perovskite CaTiO3 with 2 Y for Ca and 1 Ca vacancy in 8 formula units (lowest arrangement found, stress-free, space group Pm) was studied in r2SCAN+rVV10 (remark: not checked against measurements), where its average bond length at the Y sites equals 2.380 angstrom, its shortest Y–ligand distance equals 2.280 angstrom, its Y effective coordination number equals 7.8, its maximum displacement of yttrium atoms from their ideal sites equals 0.36 angstrom, its average bond length at the Ca sites equals 2.448 angstrom and its shortest Ca–ligand distance equals 2.297 angstrom.